Simulation summary

rocksalt MgO, Ga interstitial migration, q=+3
functional: HSE06
energy barrier for three-dimensional migration: 0.67 eV

orthorhombic Si2N2O, Ag interstitial migration, q=+1
functional: r2SCAN
E_mig along [0 0 1]: 0.66 eV